Computed values

Compound  Space group  Theory  Remark  Result
Nb2C  P-3m1  r2SCAN + spin-orbit coupling  The undoped crystal's own electrons and holes change the coefficient by 10 μV/K or more up to 10²¹ per cm³ at 300 K, up to 10²¹ at 600 K and up to 10²¹ at 900 K, and the second set's often at heavier doping and lower temperature too. Those values, of which some even have their sign reversed, hang on the overlap, and on giving electrons and holes the same relaxation time. r2SCAN can close a real gap. HSE06 gives these bands no gap  number density of carriers of each sign without doping at 300 K 1.3e+21 cm^-3; number density of carriers of each sign without doping at 600 K 1.4e+21 cm^-3; number density of carriers of each sign without doping at 900 K 1.7e+21 cm^-3
ZrTiN2  P4/mmm  r2SCAN  -  highest phonon energy ħω_max 78 meV
K3Nb(O2)4  I-42m  r2SCAN  -  highest polar LO phonon frequency 896 cm^-1
CsPuTeO6  Imma  r2SCAN  -  mean Cs on-site force constant 16 N/m; mean Pu on-site force constant 507 N/m; mean Te on-site force constant 651 N/m; mean O on-site force constant 184 N/m